Simulation summary

- Ga5Al3P4As4 (space group R3m): PBEsol+D3(BJ) computed E$_g$ 1.05 eV